Compound & Symmetry & System & Functional & Result \\
\hline
tetragonal TiPd$_5$Sb & P4/mmm & $\mathrm{Pb_{Sb}}$, 1 in 4 & HISS & DOS within ~0.4 eV of E$_F$ 0.317 states/eV per atom \\
orthorhombic NbPd$_2$ & Immm & $\mathrm{W_{Nb}}$, 20% W & OFR2 & DOS within ~0.4 eV of E$_F$ 0.617 states/eV per atom \\
monoclinic LaYO$_4$ & Cm & (010) facet, 5.9 Å film & HSE06 & ionisation energy 4.56 eV \\
cubic Zr$_6$PtPd & Pm$\bar{3}$ & $\mathrm{Na_{Zr}}$, 1 in 24 & r2SCAN & length of lattice vector a 5.457 angstrom; average bond length at the dopant site (14 nearest neighbors) 3.186 angstrom; relative variation of the volume per atom -0.058 % \\
rhombohedral Zr$_2$ZnN & R$\bar{3}$m & (11$\bar{2}$0) facet, 4.9 Å film & r2SCAN & work function φ 3.54 eV \\
orthorhombic BaCaGe & Pnma & $\mathrm{Na_{Ca}}$, 1 in 8 & r2SCAN & calculated widest gap in the density of states around E$_F$ 0.403 eV; calculated gap between the highest occupied and lowest unoccupied levels 0.000 eV \\
monoclinic Sb$_4$P$_3$Se & Pm & - & LDA & DOS within ~0.4 eV of E$_F$ 0.375 states/eV per atom \\
BaCo2P4 & I4/mmm & - & r2SCAN & cell volume per atom 17.1 Å3/atom \\